Computed values

| Compound | Space group | Case | Method | Result |
|---|---|---|---|---|
| orthorhombic Ba4NiAgO8 | Cmmm | under uniaxial strain of +2% in the [100] direction | r²SCAN | maximum distance from Ba to its first-shell neighbors 2.943 Å; mean strain normal to the load axis -0.512 % |
| BaSb3 | P21/c | -3.6% biaxial strain in the (001) plane | HSE06 | maximum distance from Ba to its first-shell neighbors 3.929 Å; lattice strain perpendicular to the (001) planes 3.175 % |